Crystal, Case, Theory, Remark, Adsorption energy before reaction (negative if bound) [eV]
amorphous SiO2 with 4.1 F/nm², "ligand transfer F* + Ga(NMe2)3 → NMe2* + GaF(NMe2)2, which hands NMe2 to a top Si atom (originally bonded to 3 O and 1 F), 1.45 nm² cell", HSE06-D3(BJ)//r²SCAN+rVV10, "not checked against measurements; one patch of a glass that a learned potential made; the surface is metastable, as it has a lower form", -1.19